DFT results

Compound, Case, Functional, Remark, Result
ZnO (P63mc) with Ce on 2.08% of the Zn sites (8.8×10²⁰ cm⁻³), "periodic array of neutral dopants, at the undoped r2SCAN lattice, site symmetry m, no spin-orbit coupling", TASK on r²SCAN geometries, "not checked against measurements; another form is close in energy, and other methods may prefer it; the relaxation didn't fully converge", total spin moment per impurity 1 μ_B; local magnetization on Ce 0.89 μ_B; magnetic moment on the atoms neighboring Ce -0.05 μ_B
Si3Ge (P-4m2) with Cd on 6.25% of the Ge sites (7.5×10²⁰ cm⁻³), "ordered alloy, periodic array of neutral dopants, at the undoped r2SCAN lattice, no spin-orbit coupling", LAK on r²SCAN geometries, not checked against measurements; its carriers are neither clearly free nor bound, total spin moment per impurity 0.69 μ_B; local magnetization on Cd 0.07 μ_B; magnetic moment on the atoms neighboring Cd 0.14 μ_B
P42/mnm phase of SnO2 containing 1.1×10²¹ manganese atoms per cm³ in place of 4.17% of its tin atoms, "neutral dopants in a periodic supercell, undoped r2SCAN lattice parameters, without SOC", r2SCAN, not checked against measurements, total spin moment per impurity 3 μ_B; local magnetization on Mn 2.90 μ_B; magnetic moment on the atoms neighboring Mn -0.02 μ_B
3C-SiC (space group F-43m) doped with 1.5×10²¹ cm⁻³ Mg occupying 3.12% of the Si sites, "neutral dopants in a periodic supercell, undoped r2SCAN lattice parameters, without SOC", HSE06 on r²SCAN geometries, not checked against measurements, total spin moment per impurity 2 μ_B; local magnetization on Mg 0.05 μ_B; magnetic moment on the atoms neighboring Mg 0.73 μ_B
3C-SiC (space group F-43m) doped with 1.5×10²¹ cm⁻³ Tl occupying 3.12% of the C sites, "neutral dopants in a periodic supercell, undoped r2SCAN lattice parameters, without SOC", HSE06 on r²SCAN geometries, not checked against measurements, total spin moment per impurity 1 μ_B; local magnetization on Tl 0.22 μ_B; magnetic moment on the atoms neighboring Tl 0.19 μ_B